Calculated properties

At the PBEsol level, wurtzite GaN [No. 186] (-2.4% uniaxial strain along [1-100]) shows a lowest optical phonon at the zone centre (negative if imaginary) of 133.7 cm⁻¹.